Sn2(PO4)2(SO4) (space group Cc)
functional: r²SCAN shifted to the HSE06 gap
refractive index at 589 nm nearly normal to the bc plane: 1.61
index of refraction for b-polarized light (589 nm): 1.62
refractive index (589 nm, 9° from c): 1.62

Sr3ReH7 (space group P6_3/mmc)
functional: r²SCAN shifted to the HSE06 gap
no(589 nm): 2.31
refractive index along the c axis at 589 nm: 2.26

Cs2AgNpI6 (space group P-3m1)
functional: r²SCAN+rVV10 shifted to the HSE06 gap
no(589 nm): 2.01
refractive index along the c axis at 589 nm: 2.04

BiMoO4F (space group C2/m)
functional: r²SCAN shifted to the HSE06 gap
real part of the refractive index at 589 nm with the electric field 5° off the a axis: 2.02
RI at 589 nm (close to the ab-plane normal): 2.03
index of refraction for b-polarized light (589 nm): 2.03